Interstitial Fe in wurtzite gallium nitride (charge +2, 4 unpaired electrons) was studied in HSE06, where its Fe–N distance to the 3 nearest N neighbors equals 1.96 angstrom, its Fe–Ga distance to the 3 nearest Ga neighbors equals 2.44 angstrom and its 4th to 6th shortest Fe–Ga interatomic distance equals 2.44 angstrom.
Within r²SCAN on HSE06 geometries, Pd on Si's site in zinc-blende SiGe (space group F-43m) (an ordered alloy, charge +1, spin 1/2, about C3v symmetry, nucleus: Si with 4 Ge at 2.40 Å, 10.02 Å from the atom with the most spin, mean of 3 alike) (remark: sensitive to the k-mesh) is found to have a N↑ − N↓ in the atom's Voronoi cell of 0.009 electrons.